Computed values

At the PBE+U level, AuCoO3 in No. 63 shows a volume of 12.0 A^3/atom.
At the SevenNet-0 (machine-learned potential) level, sillimanite (Al2O5Si) (-1.5% biaxial strain parallel to (100)) shows a strain energy per atom of 4.380 meV atom⁻¹ and a mean in-plane normal stress in the tension-positive convention of -4.401 GPa.
At the MACE-MPA-0 (machine-learned potential) level, Ni3Zn4 in No. 12 shows a G_H of 17.01 GPa, a Hill-averaged Young's modulus of 47.04 GPa, a Voigt-Reuss-Hill Poisson ratio ν_VRH of 0.383, a longitudinal sound velocity v_l (polycrystalline) of 3.549 km s⁻¹, a v_t (polycrystal) of 1.545 km s⁻¹ and a Debye characteristic temperature from elastic data of 212.7 K.
At the SCAN level, Ge2NiPt in No. 11 (+0.5% biaxial strain parallel to (001)) shows a density of states within about 0.2 eV of the Fermi energy of 0.336 states/eV per atom.